Computed values

Ag at the Σ5 (001) twist grain boundary in fcc Rh, one solute atom per 0.72 nm²; PBEsol (remark: only its sign in r2SCAN was checked against measurements); Rice-Wang change in the work of separation per solute atom (negative if embrittling) (solute at its most stable site on either fracture surface) -0.64 eV